Simulation summary

Q: What does HSE06 hybrid DFT give for the (010) surface of Sr2FeNbO6 (P21/c) (8.3 Å film) (remark: not the ground state)?
A: The net spin moment is 0.5 μB/atom.

Q: What does DFT-LDA give for intermetallic Au2Cu(001) surface (I4/mmm, tetragonal) (5.7 Å film)?
A: The DOS near EF (about ±0.2 eV) is 0.291 states/eV per atom.

Q: What does r2SCAN meta-GGA give for tantalum cobalt iridium germanide (Ta4CoIr3Ge4) (Pm, monoclinic)?
A: The mean nearest-neighbour (NN) distance of cobalt for a coordination number of 4 is 2.381 Å and the mean nearest-neighbour (NN) distance of iridium for a coordination number of 4 is 2.470 Å.

Q: What does r2SCAN meta-GGA give for intermetallic MgCo4Ga3(11-20) surface (R-3m, rhombohedral) (4.0 Å film) (remark: doubtful)?
A: The work function is 4.0 eV.

Q: What does HSE06 hybrid DFT give for a (11-20) slab of cesium thallium telluride (CsTlTe) (P3m1, trigonal) (7.5 Å film)?
A: The VBM depth below vacuum is 3.6 eV.

Q: What does r2SCAN meta-GGA give for a Cl_{Se} center (site 2 of 6) in magnesium cadmium zinc selenide (Mg3CdZn2Se6) (Cm, monoclinic) (1 in 18)?
A: The unit cell dimension a is 15.41 Å, the cell length b is 4.153 Å, the lattice constant c is 9.979 Å, the doped-site bond distance d_avg, averaged over the 4 nearest neighbours is 2.668 Å and the per-atom volume change ΔV/V0 is 0.746 %.

Task: estimate the HSE12s result for P substituting for S in LiLuS2 (R-3m) (1 in 14).
Answer: computed largest energy gap near the Fermi level 1.382 eV, computed E_LUMO − E_HOMO 0.902 eV, total spin moment ms of the cell 1 μB and largest local spin magnetic moment μ_spin 0.542 μB

Q: What does HSE06 hybrid DFT give for a v_{O}^{0} center (site 2 of 4) in cadmium zinc oxide (CdZn6O7) (Imm2, orthorhombic) (28-atom cell, from the pure elements)?
A: The defect formation enthalpy ΔHf is 4.1 eV.